tetragonal Mg-Nb-Pd compound MgNbPd6 (P4/mmm, tetragonal)
functional: PET-OMAD-S (machine-learned potential)
single-crystal elastic constant C44: 97.66 GPa
Poisson's ratio ν_H in the Hill approximation: 0.296
v_L (polycrystal): 5.092 km s⁻¹
polycrystalline transverse sound velocity: 2.739 km s⁻¹
Θ_D (elastic): 369.7 K